Simulation summary

* GeSi5 in P-3m1, Bi_Ge, 1 out of 8: r²SCAN (remark: doubtful: the moment doesn't fit the electron count, so bands are partly filled on this k-mesh) calculated E_gap (HOMO-LUMO) 0.000 eV
* CV in P-6m2, (11-20) slab, d_slab = 7.0 Å: PBEsol net spin moment 0.00 μB per atom
* ordered Ge0.25Si0.75 in P3m1, v_Ge^× (site 4 of 4), 48-atom supercell: r²SCAN+rVV10 (remark: doubtful: the moment doesn't fit the electron count, so bands are partly filled on this k-mesh) total spin moment ms of the cell 0.750 Bohr magnetons, largest local spin magnetic moment μ_spin 0.170 Bohr magnetons
* FeSTe in Pmn21: PBEsol a-axis lattice constant 3.610 Å, lattice parameter b 4.776 Å, unit cell dimension c 5.773 Å, crystallographic density Dx 7.189 g/cc, avg. NN distance rNN 2.329 Å, minimum nearest-neighbour distance 2.266 Å
* Ga5Mo2 in P4/mbm: LDA mean density of states in a window of roughly ±0.4 eV centred on EF 0.495 states/eV per atom
* AlMg in Pmma: r²SCAN mean density of states in a window of roughly ±0.4 eV centred on EF 0.368 states/eV per atom, frequency of the highest optical mode at Γ in the computed cell 318.2 cm⁻¹, mixing energy relative to Mg and Al in the P63/mmc structure 0.499 meV atom⁻¹
* L12 CuNi3: CHGNet 0.3.0 (machine-learned potential) atomic volume 11.0 A^3/atom
* FePdSi2 in P21: MACE-MPA-0 (machine-learned potential) Voigt–Reuss–Hill shear modulus 80.91 GPa, E_VRH 212.6 GPa, Poisson's ratio νH in the Hill approximation 0.314, longitudinal sound speed in the polycrystalline material 6.339 km s⁻¹, isotropic aggregate VS 3.301 km s⁻¹, ΘD (elastic) 477.5 K
* Al2InN3 in P3m1, v_N^× (site 1 of 6), 36-atom supercell: vdW-DF-C09 calculated largest gap near EF 1.388 eV, calculated E_gap (HOMO-LUMO) 0.000 eV
* monoclinic CoGe, (100) slab, d_slab = 17.4 Å: PBE workfunction 4.46 eV
* GeSi13 in P1, In_Si (site 2 of 13), 1 out of 26: PBEsol a-axis lattice constant 3.849 Å, lattice parameter b 6.721 Å, unit cell dimension c 11.71 Å, ⟨d⟩ from the doped site to its 4 NNs 2.552 Å, volume change per atom 1.902 %
* Mg2ZnO3 in Immm, (001) surface, 13.6 Å film: PBE avg. NN distance rNN 2.077 Å, film thickness measured between the outermost atomic centers 12.12 Å, minimum nearest-neighbour distance 2.011 Å
* GeLi2S4Sr in I-42m, Sb_Ge, +0.8% biaxial strain in the (001) plane, 1/4 doping: PBE (remark: doubtful: it includes the strain energy of another functional's geometry) ΔE_sub 1.96 eV
* VW in Cmmm, (100) slab, d_slab = 6.2 Å: PBE avg. NN distance rNN 2.531 Å, film thickness measured between the outermost atomic centers 4.361 Å, minimum nearest-neighbour distance 2.521 Å
* ordered Al0.3In0.5Ga0.2As0.4Sb0.6 in Pm: PBE (remark: doubtful: it includes the strain energy of another functional's geometry) formation energy -0.19 eV per atom
* PtSn4 in Ccce, (110) slab, d_slab = 11.2 Å: WC (remark: doubtful: it includes the strain energy of another functional's geometry) E_surf 0.74 J m-2